Simulation summary

| formula | space group | case | method | remark | result |
|---|---|---|---|---|---|
| trigonal AlNbCN | P3m1, no. 156 | - | rev-vdW-DF2 | - | DOS within ~0.4 eV of EF 0.171 states/eV per atom |
| Cr3Si-type Mo3Si | - | substitutional Ir on the Mo site, substituted fraction x = 1/24 | r2SCAN | - | lattice constant a 4.883 Å; mean distance between the dopant and its 14 nearest neighbours 2.843 Å; volumetric strain based on volume per atom -0.107 % |
| BaInSb | Pnma | (001) surface, 9.9 Å film | HSE06 | - | theoretical band gap 0.0 eV |
| trigonal Ru2Co3Ni(11-20) | P3m1, no. 156 | 3.9 Å thick layer | HSE06 | doubtful: it includes the strain energy of another functional's geometry | γ_surf 2.3 J/m² |
| cubic Mg3Au4Sn | Im-3m, no. 229 | - | HISS | - | DOS within ~0.4 eV of EF 0.223 states/eV per atom |
| trigonal Sr2Ag6Sn | P-3m1, no. 164 | - | r2SCAN+D3(BJ)-ATM | - | DOS within ~0.2 eV of EF 0.431 states/eV per atom |
| monoclinic KAl2NbO6(001) | C2/c, no. 15 | 5.7 Å thick layer | HISS+SOC | - | E_vac − E_CBM 1.5 eV |
| SrInP | P4/nmm | (100) surface, 8.6 Å film | r2SCAN | - | work function Φ 3.4 eV |
| BaCaAs2 | P-6m2 | (11-20) surface, 7.1 Å film | PBEsol | doubtful | work function Φ 2.7 eV |
| hexagonal TaWCN | P-6m2, no. 187 | - | r2SCAN | - | mean atomic volume 11 Å³ per atom |
| tetragonal WRu2Ni | P4/mmm, no. 123 | neutral N interstitial, 32 atoms per supercell, pure elements as reference | HSE06 | doubtful: it includes the strain energy of another functional's geometry | E_form 1.0 eV |
| monoclinic AgCu2AsSe3S | Cm, no. 8 | - | r2SCAN | - | mean atomic volume 22 Å³ per atom |
| zircon-type YCrO4(110) | - | 10.0 Å thick layer | PBEsol | - | γ_surf 0.7 J/m² |
| monoclinic La2NiAgZn | P21/m, no. 11 | - | HSE06 | - | bulk modulus B 52 GPa |
| Hg2ZnS3 | Cmc21 | (010) surface, 3.5 Å film | HSE06 | - | ionization energy 6.1 eV |
| PuOCl | P4/nmm | (100) surface, 9.8 Å film | PBEsol+U+SOC | doubtful: it includes the strain energy of another functional's geometry | γ_surf 0.8 J/m² |